Computed values

| compound | symmetry | case | theory | net moment [μB/atom] |
|---|---|---|---|---|
| NbFeNi2 | P4/mmm | - | PBEsol | 0.20 |
| MnSeTe | - | two-dimensional structure | r2SCAN+rVV10+SOC | 1.04 |